## SrLaGaTiO$_{6}$ (R3), neutral O monovacancy
r²SCAN results
net magnetic moment of the vacancy supercell relative to the pristine supercell: 0.00 μB

## RbBa3Zr4O12 (Im-3m), neutral O vacancy
r²SCAN results
net magnetic moment of the vacancy supercell relative to the pristine supercell: -2.53 μB

## YBiO$_{3}$ (R3c), neutral O monovacancy
r²SCAN results
net magnetic moment of the vacancy supercell relative to the pristine supercell: 0.00 μB

## MnFe$_{4}$Si$_{3}$ (Im$\bar{3}$m), neutral Fe monovacancy
r²SCAN results
net magnetic moment of the vacancy supercell relative to the pristine supercell: -2 μB

## Li$_{4}$MgZr$_{3}$N$_{6}$ (R$\bar{3}$m), neutral N monovacancy
r²SCAN results
net magnetic moment of the vacancy supercell relative to the pristine supercell: 0.00 μB

## RuTeS (P2$_{1}$/c), neutral Te monovacancy
r²SCAN+rVV10 results
net magnetic moment of the vacancy supercell relative to the pristine supercell: 0.00 μB

## Li$_{12}$Mg$_{3}$Hf$_{2}$Zr$_{7}$N$_{18}$ (C2/m), neutral N monovacancy
r²SCAN results
net magnetic moment of the vacancy supercell relative to the pristine supercell: 0.00 μB

## BiSe$_{2}$ (C2/m), neutral Bi monovacancy
r²SCAN+rVV10 results
net magnetic moment of the vacancy supercell relative to the pristine supercell: 0.00 μB